Calculated properties

B2GP-PLYP-D3(BJ)//ωB97X-D3(BJ) run on gaseous Co(NH2)(iPr-amd), name: amido(N,N'-diisopropylacetamidinato)cobalt (remark: not checked against measurements; a ground state's spin is unsure) finished: adiabatic IP = 7.26 eV
PBEsol on r2SCAN geometries run on HfC in No. 225, interstitial Cd (Cd_i) diffusion (remark: not checked against measurements) finished: migration energy for three-dimensional diffusion = 3.25 eV, highest saddle-point energy along the Cd diffusion path relative to bulk Cd = 12.16 eV, energy of the true interstitial relative to the lowest-energy configuration, in which it occupies a host site = 1.97 eV, activation energy for migration as a true interstitial, with no stop on a host atom's site = 1.29 eV
r2SCAN ΔSCF on r2SCAN+rVV10 geometries run on bare θ-TaN(0001), ending in Ta, surface Ta atom (bonded to H and 3 N, and to 2 C and S of the adsorbate; 0.1 Å above the adsorbate-free surface's top heavy atom) beside reacted EtSH (split into C2H5 (on Ta), S (on Ta) and H (on Ta)), adsorbed at an areal density of 1.12/nm² (remark: its lab check passed, but had no case like this; the surface is metastable, as it has a lower form; its calibration, in a metal, may not carry over; other products may be lower) finished: Ta 4f7/2 binding energy (referenced to the Fermi level, calibrated to one measured line) = 23.23 eV
GGA-PBEsol run on Ge(100)-(2×1), with one SH and one H on each dimer, and every SH on the same side of the row, band of the Mo-O stretch of O bonded to Mo (the higher in wavenumber of 2 such; one mode per cell) at the reacting site after the step S-H* + MoO2Cl2 → S-MoO2Cl* + HCl, 1.3 nm² cell (remark: not checked against measurements; the product may have lower forms; rough, from few k-points) finished: in-plane IR intensity per cell (x + y) = 140 km/mol
r2SCAN-D4//ωB97X-D3(BJ) run on the gas-phase ligand exchange RuOF4 + Al(C2H5)3 → RuO(C2H5)F3 + Al(C2H5)2F (remark: not checked against measurements) finished: H(products) − H(reactants) at 298 K = -249.5 kJ/mol
r2SCAN on r2SCAN+rVV10 geometries run on pristine p(2×2)-reconstructed Si(100) with buckled dimers, reacted Ta(NtBu)(NEt2)3 (split into C12H29N3Ta (on Si) and C4H10N (on Si)), adsorbed at an areal density of 0.42/nm² (remark: other products may be lower) finished: vacuum-level shift upon adsorption (vs. the adsorbate-free surface) = -1.34 eV
BEEF-vdW on rev-vdW-DF2 geometries run on pristine NiAl(110), ordered monolayer of the carboxylic acid C11H5F17O2 (R-COOH → RCOO* + ½ H2, R = 1H,1H,2H,2H-perfluorodecyl), 2.89 molecules per square nanometre, with 1 in the computational cell (remark: not checked against measurements) finished: energy of reaction per attached molecule starting from the unfunctionalised substrate and the gas (negative if downhill) = -2.22 eV, work function of the unfunctionalized surface = 4.91 eV
ωB97M-V/SMD//B3LYP-D4 with no outer waters and a literature proton hydration energy run on solution-phase equilibrium [Mg(C3H3O4)(H2O)4]⁺ ⇄ [Mg(C3H2O4)(H2O)4] + H⁺ (solvent: water), ligand, in any protonation state: malonate (remark: this method missed its lab check; the method's mean absolute error on like measurements is 4.1 log units) finished: acid dissociation constant (pKa) at 25 °C = 0.7, standard-state reaction Gibbs free energy (25 °C) = 3.7 kJ/mol
r2SCAN ΔSCF on r2SCAN+rVV10 geometries run on a-HfO2 functionalized with OH at 6.7 groups/nm², surface Hf atom (bonded to 6 O, and to N of the adsorbate; 2.9 Å below the adsorbate-free surface's top heavy atom) beside intact adsorbed Mo(NMe2)4, adsorbed at an areal density of 0.84/nm² (remark: its lab check passed, but had no case like this; one small patch, and a learned potential made the glass; a lower magnetic state wasn't used; at best metastable, as a reacted form is lower; less sure, as electrons probably drifted into a level that the hole pulls down; less sure for a transition metal in a compound) finished: Hf 4f7/2 chemical shift referenced to the substrate's own Hf 4f7/2 line = 0.21 eV, Hf 4f7/2 core-level shift from the substrate line (final-state part only) = -0.21 eV
r²SCAN run on vacancy-compensated Al-doped zinc-blende ZnO (Al on 4.17% and vacancies on 2.08% of cation sites), zero external stress, random alloy modelled by one Zn45Al2O48 SQS (remark: not checked against measurements) finished: relative energy (wurtzite phase = 0) = 18.8 meV per formula unit
r²SCAN run on amorphous In-Ga-Zn-O (In:Ga:Zn = 2:1:2), O atom (bonded to 1 In and 2 Ga at 1.89 to 2.17 Å), defect-free, melt-quenched sample 6 (remark: such values missed their lab check; a learned potential made the glass) finished: nuclear quadrupole coupling constant C_Q of ¹⁷O = 3.71 MHz, quadrupolar asymmetry = 0.65
r2SCAN+rVV10//rev-vdW-DF2 run on solid V(S2CNEt2)2O, molecular crystal, space group P21/c, 4 formula units per primitive cell (remark: the same calculation in rev-vdW-DF2 missed its lab check on differences between like compounds) finished: static sublimation energy without vibrational contributions = 177.5 kJ/mol, ΔH_subl at 298 K (est., static energy less 2RT) = 172.5 kJ/mol
DD-PBE0 on HSE06 geometries run on zinc-blende InP in F-43m, Ga on P's site, charge +3, spin 1/2, about Cs symmetry, nucleus: P with 4 In at 2.56 to 2.59 Å, 3.21 Å from the atom with the most spin, mean of 2 alike (remark: this charge is never the stable one; the isotropic part lacks core polarization) finished: A_iso(³¹P) = 111 MHz, ³¹P dipolar HFC A_dip (A∥ = A_iso + 2A_dip) = 27.8 MHz
HSE06 on r2SCAN geometries run on amorphous In-Ga-Zn-O (In:Ga:Zn = 1:3:2), Zn atom (bonded to 4 O; to 5 O without the defect; 3.35 Å from the defect) at an O vacancy holding two H (charge 0; as two H on metals; the missing O was bonded to 2 Ga and 2 Zn; nearest metals Zn at 1.9 Å, Ga at 2.0 Å, Ga at 2.1 Å, Zn at 2.4 Å and Zn at 3.4 Å) (remark: such values missed their lab check; a learned potential made the glass; the sign means little, as η is near 1) finished: zinc-67 quadrupolar coupling C_Q = -7.2 MHz
HISS run on 4H-SiC in P63mc, Al on Si's site next to a vacancy of C, on the hexagonal site of C and the quasi-cubic site of Si, net spin 0 μB at charge +1 and 1 μB at charge 0, in a metastable form at charge +1 finished: ΔQ (+1/0) = 1.37 amu^½ Å, ΔR_max between charge states +1 and 0 = 0.13 Å
rev-vdW-DF2 run on clean monoclinic WO3(001), ordered monolayer of the phosphonic acid C11H23O3P (R-PO(OH)2 → RPO3H* + H*, R = undec-10-enyl, H* on a surface anion) (remark: not checked against measurements; a small difference, which magnifies errors; at one density or more, protons moved, so the layer isn't quite the equation's product) finished: grafting energy per additional molecule between grafting densities of 1.84 and 3.69 nm⁻² (negative = favourable) = -2.7 eV
rev-vdW-DF2 run on bare tetragonal SrTiO3(001), SrO-ended, ordered monolayer of the amine C8H19N (R-NH2 → RNH2*, R = octyl), 3.3 molecules per square nanometre, with 1 in the computational cell (remark: this kind of calculation missed its lab check) finished: monolayer thickness (top atom of the uncoated surface to top atom of the molecules, excluding H) = 7.8 Å
PBE0-D3(BJ)/SMD//B3LYP-D4 run on aqueous cleavage of the Ge-Ge bond of Ge(OGeH3)2(GeH3)-GeH3 (a cluster model of germanium under its native oxide) by HF, 3 added explicit waters, c(etchant) = 1 mol/L, along the associative path (remark: this method missed its lab check; the change with temperature is unreliable; rough, as its top isn't a saddle; ωB97M-V's barriers for Ge and SiGe are far above those from measured etch rates) finished: log10(k_Eyring/s⁻¹) per bond at 80 °C with 1 mol/L etchant = -7.5
PBEsol (partly with r2SCAN force constants) + T-matrix and Boltzmann transport run on α-Ga2O3, point defect Si_i, +4 charge state, 1 × 10²⁰ defects per cm³, excluding phonon scattering by free carriers (remark: the same calculation in r2SCAN missed its lab check on dopants that give free carriers; the defect's scattering is probably a little low) finished: 300 K lattice thermal conductivity k⊥c = 10.8 W m-1 K-1, κph(300 K) along c = 11.5 W m-1 K-1
HISS run on Si vacancy plus 3 H atoms near the interface of Si3N4 on an Si(001) substrate, 1.2 Å on the silicon side of interface no. 1 (remark: one site in one model; includes a wider rearrangement of the stack; its rebonding leaves an atom further out short of a bond; not checked against measurements) finished: energy released on binding 3 free H atoms at constant charge 0 = 8.78 eV
binary-encounter-Bethe (BEB) theory on G0W0 levels//ωB97X-D3(BJ) run on gaseous SiMe(OSiH3), name: methyl(siloxo)silicon (remark: this method missed its lab check) finished: maximum total electron ionization cross section σ_max = 12.5 Å²
one-shot HSE06 on r2SCAN+rVV10 orbitals and geometries run on free-standing (-111) slab of monoclinic (P21/c) HfO2 with 6 cation layers, 2 H2O per face per 44 Å² cell, 2 Al_Hf and 1 O vacancy, dopants in the central layers (remark: not checked against measurements; sensitive to the arrangement of H; the k-mesh can miss a band edge) finished: ionization potential (IP) at the face with the higher vacuum level = 7.21 eV, E_vac − E_VBM at the surface with the lower E_vac = 7.17 eV, electron affinity Eea of the termination with the higher vacuum energy = 1.49 eV, E_vac − E_CBM on the side where the vacuum level is lower = 1.45 eV, calculated bandgap (counting any surface states) = 5.72 eV
LAK on r2SCAN geometries run on amorphous oxide of In and Ga in the atomic ratio 1:2, O atom (bonded to 3 In and 1 Ga; 3.70 Å from the defect) at interstitial H (charge -1; as H on metal; nearest metals Ga at 1.7 Å, In at 1.9 Å, Ga at 3.1 Å, Ga at 3.2 Å and In at 3.2 Å) (remark: such values missed their lab check; a learned potential made the glass; usually not the lowest form at this charge; includes a lasting rearrangement of the glass) finished: nuclear quadrupole coupling constant C_Q of ¹⁷O = 1.81 MHz
r2SCAN+rVV10 run on zero-bias MIM junction of FE Hf0.5Zr0.5O2(001) (Pca2_1) with Mo(110) on both sides, 8 cation planes thick, ordered alloy, bcc Mo strained to fit the film, single domain, polarization counted from cubic fluorite, with Ge in place of all the outermost cations at its top interface, polarized away from the top interface, planes counted from the interface that the polarization points away from (remark: not checked against measurements; an interface reacted; the film became distorted at an interface) finished: mean cation Bader charge q_Bader in cation plane 7 = 2.66 e, mean cation Bader charge q_Bader in cation plane 8 = 2.32 e
r2SCAN+rVV10 run on otherwise bare Ge(001)-(2×1), reaction F* + H* → HF(g) (recombinative desorption) at facing atoms of two dimer rows (Ge-F and Sn-H), 2.56 nm² simulation cell finished: zero-point vibrational energy correction to the barrier height = -0.08 eV, ZPE(separated products) − ZPE(initial state) = 0.02 eV
HSE06 run on theta-Al2O3, nearest-neighbor Mg_Al–H_i pair, charge +1, spin 1/2, on the Al site with 6 O at a mean 1.93 Å, about C1 symmetry, nucleus: Al with 4 O at 1.73 to 1.83 Å, 1.83 Å from the atom with the most spin (remark: HSE06, which gave the structure, may spread the hole too far) finished: ²⁷Al quadrupolar coupling constant = 10.1 MHz, η_EFG = 0.36, atomic spin population (Voronoi partitioning) = -0.003 electrons, s-projected spin magnetization within the atom's PAW sphere = -0.003 electrons, local p-channel spin population (PAW-sphere projection) = -0.005 electrons, d-orbital spin population in the atom's PAW sphere = 0.001 electrons
r²SCAN run on monoclinic ZrO2, nearest-neighbor C_O–Sr_Zr pair, q = 0, 3-fold coordinated O site, host O–Zr bond lengths 2.05–2.16 Å finished: net Bader charge of one oxygen atom located 2.9 Å from the centre of the defect = -1.32 e, net Bader charge of one oxygen atom located 3.0 Å from the centre of the defect = -1.31 e, net Bader charge of one oxygen atom located 3.1 Å from the centre of the defect = -1.32 e, mean Bader charge per atom for 2 O atoms lying 3.2 Å from the defect center = -1.34 e, net Bader charge of one zirconium atom located 3.7 Å from the centre of the defect = 2.61 e, mean Bader charge per atom for 2 O atoms lying 3.8 Å from the defect center = -1.35 e
harmonic transition-state theory on RPBE//rev-vdW-DF2 run on reaction Ru(acac)2(CO)2* → Ru(CH3C(O)CHC(CH2)O)(acac)(CO)2* + H* on Ru(10-15) precovered with 8.9 H per nm², 1.69 nm² cell, acac: acetylacetonate (remark: any barrier to entering the layer is left out; may be too fast, as any rise to the separated fragments isn't counted) finished: log10 γ (reaction probability per gas-phase collision with the surface, no blocking by the layer, 300 °C) = -29.1
RPBE//rev-vdW-DF2 run on atomic Si adsorbed on Si-terminated C54-TiSi2(111) precovered with 8.8 Si per nm², 1.82 nm² cell (remark: the same calculation in rev-vdW-DF2 missed its lab check on clean surfaces; the surface itself rearranges; the search may have missed a lower arrangement of the layer; the clean surface's cell may differ in width) finished: change in adsorption energy relative to the clean surface (positive = weaker binding) = -0.20 eV
HSE06 ΔSCF on r2SCAN+rVV10 geometries run on TiO2(101) (anatase, clean surface), surface Ti atom (bonded to 5 O, and to O of the adsorbate; 0.7 Å below the adsorbate-free surface's top heavy atom) beside intact adsorbed CF3COOH, adsorbed at an areal density of 0.86/nm² (remark: its lab check passed, but had no case like this; its calibration, in a metal, may not carry over; less sure for a transition metal in a compound) finished: Ti 2p3/2 binding energy (referenced to the vacuum level of the adsorbate-free surface, calibrated to one measured line) = 463.80 eV
harmonic transition-state theory on r2SCAN+rVV10//rev-vdW-DF2 run on elementary step CCHCHO* + O* → CCHCO* + OH* on Pt(111) (remark: the same calculation in rev-vdW-DF2 missed its lab check on barriers) finished: base-10 logarithm of the per-site forward rate constant in s⁻¹ at 200 °C and unit coverages = -1.7, base-10 logarithm of the per-site forward rate constant in s⁻¹ at 300 °C and unit coverages = 0.9, base-10 logarithm of the per-site forward rate constant in s⁻¹ at 400 °C and unit coverages = 2.8, log10 kb (s⁻¹ per site, unit coverages) at 300 °C = -2.0
detailed balance with unit sticking on optB88-vdW//rev-vdW-DF2 run on SiH3OCH(CH3)2(ads) on Ti5Si3(0001) with Si/Ti termination (remark: the same calculation in rev-vdW-DF2 missed its lab check on binding energies; the program warned about an electronic state) finished: log10 of the desorption rate constant in s⁻¹ at 200 °C = -11.9, log10 of the desorption rate constant in s⁻¹ at 300 °C = -6.5, log10 of the desorption rate constant in s⁻¹ at 400 °C = -2.8